First-principles data

We ran ωB97X-D3(BJ) on the gas-phase silylation MoCp(CO)2(NO) + SiH4 → Mo(SiH3)(CO)2(NO) + CpH and found that its distance between the Mo and C atoms of the reacting bond in the first reactant is 2.34 Å, its Mayer's bond order for the reacting molybdenum-carbon bond in the first-listed reactant is 1.78, its net charge on the Mo atom in reactant 1 by Hirshfeld partitioning is 0.36 e, its H–Si interatomic distance for the bond undergoing reaction in the second reactant is 1.48 Å and its Mayer bond order in reactant 2 of the H–Si bond involved in the reaction is 0.96.

When an F atom (bonded to W; accepting an H bond from O; one of 4 alike) of intact adsorbed WF6 on amorphous HfO2 with 6.7 OH groups/nm² (θ = 0.84 nm⁻²) is calculated with r²SCAN ΔSCF on r²SCAN+rVV10 geometries (remark: its lab check passed, but had no case like this; one small patch, and a learned potential made the glass; partly dissociated, with a bond stretched by over 18%; a bond of the surface opens), the F 1s binding energy (referenced to the vacuum level of the adsorbate-free surface, calibrated to one measured line) is 689.65 eV.

When the aqueous equilibrium [Si(C6H4O2)(OH)3]⁻ ⇌ [SiO(C6H4O2)(OH)2]²⁻ + H⁺ (ligand, in any protonation state: catecholate) is calculated with LC-ωPBE-D3(BJ)/SMD//B3LYP-D4 with no outer waters and a literature proton hydration energy (remark: the same calculation in ωB97M-V/SMD missed its lab check; the method's mean absolute error on like measurements is 4.1 log units), the acid ionization constant (pK_a) at 25 °C is 23.3.

When Hf0.5Zr0.5O2 with the monoclinic P21/c crystal structure (polar-phase (001) in-plane lattice, ε∥ = +1%, this phase in its lowest-energy epitaxial orientation, single quasirandom Hf16Zr16O64 supercell) is calculated with HSE06 on r²SCAN+rVV10 geometries (remark: not checked against measurements), the shift of the highest occupied level from its position in the polar Pca2_1 film, using anion alignment is -0.05 eV and the conduction band edge relative to that of the polar Pca21 film, with levels aligned at the anions is -0.32 eV.

We ran r²SCAN on Si (Fd-3m) with Ga on 1.56% of the Si sites (7.7×10²⁰ cm⁻³) (periodic array of neutral dopants, at the undoped r2SCAN lattice, no spin-orbit coupling) (remark: the same calculation in HSE06 missed its lab check) and found that its calculated host band gap change from the same number of free holes alone (jellium countercharge, no dopant atoms) is 0.016 eV, its m*_opt (undoped host + jellium, same hole concentration) is 0.366 m₀ and its unscreened plasma frequency ħω_p (undoped host, same hole density, compensating jellium) is 1.71 eV.

We ran PBE0-D3(BJ) on gaseous Ni(CO)3(CNMe) (CNMe: methyl isocyanide) and found that its minimum Ni-C distance from the central atom to a ligand is 1.793 Å, its longest nickel-carbon distance from centre to ligand is 1.855 Å, its IAO net atomic charge on the central nickel atom is 0.69 e and its net Bader charge on the Ni center is 0.49 e.

When a pair of neutral Ne and Sc atoms in vacuum (spin-polarized (unrestricted), lowest state found) is calculated with scalar-relativistic r²SCAN, the expectation value of the S² operator with the atoms 0.125 Å apart is 0.75, the expectation value of the S² operator with the atoms 0.15 Å apart is 0.75, the expectation value of the S² operator with the atoms 0.2 Å apart is 0.75, the expectation value of the S² operator with the atoms 0.25 Å apart is 0.76, the expectation value of the S² operator with the atoms 0.3 Å apart is 0.75 and the expectation value of the S² operator with the atoms 0.35 Å apart is 0.75.

When a short-circuited capacitor of tetragonal P4mm PbTiO3(001) with Ir-terminated IrAl(001) electrodes (16 cation planes thick, ending in TiO2 below and PbO above, CsCl-type IrAl strained to fit the film, abrupt single-domain model, polarized away from the top interface) is calculated with LDA on r²SCAN+rVV10 geometries (remark: the same calculation in HSE06 missed its lab check; the electrode is strained by up to 8.3%; carriers spilled into the film in r2SCAN+rVV10, so barriers and fields reflect a pinned band edge, not the interface), the electron injection barrier at the electrode from which the polarization points away is 0.50 eV, the Schottky barrier for electrons ΦBn (P toward the contact) is -0.25 eV, the hole SBH at the interface on the tail side of the polarization vector is 1.10 eV and the φBp at the interface where P points from the film into the electrode is 1.85 eV.

When the reaction Ru(tmm)(CO)3 → Ru(tmm)(CO)2* + CO* (Ru(tmm)(CO)3 = tricarbonyl(trimethylenemethane)ruthenium) on clean Pt(111) (lateral cell area: 1.07 nm²) is calculated with r²SCAN+rVV10 (remark: not checked against measurements; its electronic state is in doubt), the E(adsorbed products) − E(separated reactants), with the surface annealed is -3.88 eV.

When the gas-phase reaction BH2(OEt) → BH2(OH) + C2H4 is calculated with transition-state theory on CCSD(T)//PBE0-D3(BJ) (remark: not checked against measurements), the log10 of the HPL rate constant k∞ in s⁻¹ at 200 °C is -16.5, the log10 of the HPL rate constant k∞ in s⁻¹ at 300 °C is -11.2 and the log10 of the HPL rate constant k∞ in s⁻¹ at 400 °C is -7.5.

When Gd,F-codoped t-HfO2 (P42/nmc) with 6.25% Gd on the cation sublattice and 3.12% F on the anion sublattice (fully relaxed, single Hf30Gd2O62F2 SQS) is calculated with HSE (remark: not checked against measurements; the tetragonal cell is distorted, and is tetragonal only on average), the ε∞ (mean) is 4.33.

We ran RPBE//rev-vdW-DF2 on the surface step [AlH(Me-amd)]_ads → [AlH]_ads + [Me-amd]_ads on the Ni(111) facet (Me-amd: N,N'-dimethylacetamidinate) (remark: this method puts whole depositions too far uphill) and found that its reaction energy E_rxn, non-interacting separate adsorbates is 0.01 eV.